Computed values

1. Ag3 Pt1 Sr4 (Pmm2): DFT-r2SCAN volume 30.1 Å³/atom
2. PbFCl-type LaSF: r2SCAN+SOC valence split off energy 0.16 eV, valence spin splitting 0.00 meV, valence spin splitting coefficient α 0.00 eV Å, conduction spin splitting 0.00 meV, conduction spin splitting coefficient α 0.00 eV Å